Calculated properties

Crystal, Space group, Case, Method, Calculated band gap [eV]
hexagonal CsScS₂, P6₃/mmc, -, GGA-PBEsol, 1.54
tetragonal Ti₂TaGe, P4/mmm, "(110) slab, thickness t = 11.7 Å", r2SCAN meta-GGA, 0.00